DFT results

Formula	Case	Functional	Remark	Reaction energy (each species adsorbed separately) [eV]
reaction acac* + HI* → Hacac* + I* on Ru(0001)	Hacac: acetylacetone (enol), acac: acetylacetonate	RPBE//rev-vdW-DF2	not checked against measurements	-1.76
reaction Mo(Cp)* + O* → Mo(cyclo[CCHCHCHCH])* + OH* on Mo(321)	-	RPBE//rev-vdW-DF2	this method puts whole depositions too far uphill	0.12